With WC, we obtain for FeTi₂Ga₂ (space group P4/mbm) a density of states within about 0.2 eV of the Fermi level of 0.610 states/eV per atom, a spin polarisation near the Fermi level of 1.51 % and a largest spin moment on one atom of 1.554 μB.

With PBEsol+SOC, we obtain for Fe₅Pt₄Ni (space group P4/mmm) a density of states within about 0.2 eV of the Fermi level of 0.771 states/eV per atom, a largest spin moment on one atom of 2.868 μB and a largest orbital moment on one atom, in size of 0.067 μB.